First-principles data

Compound & Symmetry & System & Functional & Ionization potential [eV] \\
\hline
LaCuOS (lanthanum copper oxysulfide) & P4/nmm & (101)-oriented surface, La-terminated, with CuO beneath, from the bulk band edges & HSE & 3.20 \\